{"formula": "ordered In₀.₈Ga₀.₂P", "sg": "Imm2", "xc": "GGA-PBEsol", "effective mass of electrons [m_0]": 0.06}
{"formula": "GeSi2O6", "sg": "C222", "case": "+2% uniaxial strain along [001]", "xc": "GGA-PBEsol", "effective mass of electrons [m_0]": 0.54}
{"formula": "ScGa₂PO₇", "sg": "Cm", "case": "uniaxial strain ∥ [010]: +1.5%, transverse dimensions constant", "xc": "LDA", "effective mass of electrons [m_0]": 0.46}
{"formula": "ordered AgAl₀.₅Ga₀.₅S₂", "sg": "I4̄", "xc": "r²SCAN", "effective mass of electrons [m_0]": 0.22}
{"formula": "ordered W₀.₇₅Mo₀.₂₅O₃", "sg": "P4mm", "case": "at 16 GPa", "xc": "GGA-PBE", "remark": "doubtful", "effective mass of electrons [m_0]": 0.22}
{"formula": "cubic SrTiO₃", "sg": "Pm3̄m", "xc": "optB88-vdW", "effective mass of electrons [m_0]": 0.57, "measured": "electron mass = 1.3 m_e (density-of-states, degenerate n-type, Schottky barrier tunnelling)"}
{"formula": "BCT-ZnO", "xc": "vdW-DF-cx", "effective mass of electrons [m_0]": 0.17, "measured": "ZnO (hexagonal (C6v), P63mc): electron mass = 0.28 m_e (single crystal)"}
{"formula": "ordered GaTe₀.₂₅Se₀.₅S₀.₂₅", "sg": "P3m1", "xc": "PBE+D3(BJ)", "effective mass of electrons [m_0]": 0.12}
{"formula": "ordered Hf₀.₅Zr₀.₅S₂", "sg": "P3m1", "xc": "r2SCAN+rVV10", "effective mass of electrons [m_0]": 0.72}
{"formula": "ScSbSe₂Te", "sg": "R3m", "xc": "PBE+D3(BJ)", "effective mass of electrons [m_0]": 0.56}
{"formula": "SnSi5C6", "sg": "Cm", "xc": "GFN1-xTB (tight binding)", "effective mass of electrons [m_0]": 0.71}
{"formula": "Li₂VNbO₆", "sg": "R3̄", "xc": "LDA", "effective mass of electrons [m_0]": 0.55}
{"formula": "In₂Y₃Al₃N₈", "sg": "Cm", "xc": "r²SCAN", "effective mass of electrons [m_0]": 0.27}
{"formula": "InAlSb2", "sg": "P3m1", "case": "-1.5% biaxial strain in the (0001) plane", "xc": "GGA-PBEsol", "effective mass of electrons [m_0]": 0.04}
{"formula": "SrPbTi₂O₆", "sg": "P4/mmm", "case": "+1.5% (001) biaxial strain", "xc": "GGA-PBEsol", "remark": "doubtful", "effective mass of electrons [m_0]": 0.63}
{"formula": "ordered Mg₀.₈Zn₀.₂Se", "sg": "I4/m", "xc": "PBE+D3(BJ)", "effective mass of electrons [m_0]": 0.28}
{"formula": "perovskite SrTaNO₂", "case": "under biaxial strain of +2.4% in the (001) plane, other dimensions fixed", "xc": "GGA-PBEsol", "effective mass of electrons [m_0]": 0.43}
{"formula": "ordered CaSn₀.₅Ge₀.₅F₄", "sg": "P4mm", "case": "at the lattice parameters of Sr₂SnGeF₈", "xc": "LDA", "effective mass of electrons [m_0]": 0.82}
{"formula": "ordered Hf₀.₅Ti₀.₅O₂", "sg": "P2₁/m", "xc": "GGA-PBEsol", "effective mass of electrons [m_0]": 1.41}
{"formula": "BiScAl2O6", "sg": "I-42m", "case": "at 16 GPa", "xc": "GGA-PBEsol", "effective mass of electrons [m_0]": 0.29}
{"formula": "Ga₅AlN₆", "sg": "R3", "xc": "GGA-PBEsol", "effective mass of electrons [m_0]": 0.20}
{"formula": "ordered In₀.₅Ga₀.₅P₀.₂₅Sb₀.₂₅As₀.₅", "sg": "C2", "case": "at 4 GPa", "xc": "GGA-PBE", "remark": "doubtful: the gap is so narrow that the bands may be inverted", "effective mass of electrons [m_0]": 0.02}
{"formula": "KLi6BiO6", "sg": "R-3m", "xc": "GGA-PBEsol", "effective mass of electrons [m_0]": 0.49}
{"formula": "ordered MgHf₀.₅Ti₀.₅O₃", "sg": "Pmm2", "xc": "r²SCAN", "effective mass of electrons [m_0]": 0.50}